{"compound": "4H-SiC", "space_group": "P63mc", "system": "vacancy of C next to a vacancy of Si, on the quasi-cubic site of C and the quasi-cubic site of Si, net spin 1 μB at charge -1 and 0 μB at charge -2, in a metastable form at charge -2", "method": "hybrid DFT (HSE06)", "mass-weighted atomic displacement between the relaxed -1 and -2 charge states [amu^½ Å]": 0.76, "ΔR_max between charge states -1 and -2 [Å]": 0.07}
{"compound": "alpha-Al2O3", "space_group": "R-3c", "system": "Br on O's site, net spin 1 μB at charge 0 and 0 μB at charge -1", "method": "DD-r2SCAN", "remark": "one charge is never the lowest (negative U)", "mass-weighted atomic displacement between the relaxed 0 and -1 charge states [amu^½ Å]": 2.09, "ΔR_max between charge states 0 and -1 [Å]": 0.22}
{"compound": "monoclinic ZrO2", "system": "Ru replacing Zr, M_tot = 1 μ_B at q = -3, M_tot = 0 μ_B at q = -4, metastable state at q = -4", "method": "hybrid DFT (HSE06)", "remark": "one charge is never the lowest (negative U); it has rearranged away from the named sites", "mass-weighted atomic displacement between the relaxed -3 and -4 charge states [amu^½ Å]": 3.60, "ΔR_max between charge states -3 and -4 [Å]": 0.33}
{"compound": "InGaZnO4", "space_group": "No. 10", "system": "O monovacancy next to N replacing O, no cation disorder, O site with first shell of 2 Ga + 2 Zn at mean distance 1.99 Å and O site with first shell of 2 Ga + 2 Zn at mean distance 1.99 Å, net spin moment 1 μB in charge state +2 and 0 μB in charge state +1, charge state +2 being a metastable configuration", "method": "hybrid DFT (HSE06)", "remark": "the pair isn't bound at some charges", "mass-weighted atomic displacement between the relaxed +2 and +1 charge states [amu^½ Å]": 2.59, "ΔR_max between charge states +2 and +1 [Å]": 0.15}